First-principles data

r2SCAN+U gives KNi2CoO6 (No. 162) (temperature: 300) a lattice thermal conductivity along the most conductive direction at room temperature (BTE, r2SCAN+U) of 51.31 W/mK, a lattice thermal conductivity along the least conductive direction at room temperature (r2SCAN+U) of 2.18 W/mK, a lattice thermal conductivity anisotropy κ_max/κ_min at room temperature (r2SCAN+U) of 23.5, an average lattice thermal conductivity of the isotopically pure crystal at room temperature (BTE, r2SCAN+U) of 37.75 W/mK, a r2SCAN+U average phonon linewidth-to-frequency ratio at room temperature of 0.6 % and a Γ_4ph/Γ_total of heat-carrying phonons at room temperature (r2SCAN+U, BTE) of 9 %. r2SCAN+U predicts that P2-NaCoO2 (P63/mmc) (temperature: 300) has a lattice thermal conductivity along the most conductive direction at room temperature (BTE, r2SCAN+U) of 53.67 W/mK, a lattice thermal conductivity along the least conductive direction at room temperature (r2SCAN+U) of 12.68 W/mK, a lattice thermal conductivity anisotropy κ_max/κ_min at room temperature (r2SCAN+U) of 4.2, an average lattice thermal conductivity of the isotopically pure crystal at room temperature (BTE, r2SCAN+U) of 40.04 W/mK, a r2SCAN+U average phonon linewidth-to-frequency ratio at room temperature of 0.8 % and a Γ_4ph/Γ_total of heat-carrying phonons at room temperature (r2SCAN+U, BTE) of 9 %.